Calculated properties

## SmSI(0001) contacted by V5Si3(110)
r2SCAN+rVV10 with HSE06 band edges results
remark: this method failed a lab check: a barrier's change between two metals on one substrate; 4f levels left out
n-type Schottky barrier height: 0.43 eV
p-type Schottky barrier height: 2.75 eV

## ZnTe(110)/RbLuO2(10-14)
r2SCAN+rVV10 with HSE06 band edges results
Ev(ZnTe) - Ev(RbLuO2): 1.10 eV
Ec(ZnTe) - Ec(RbLuO2): -2.04 eV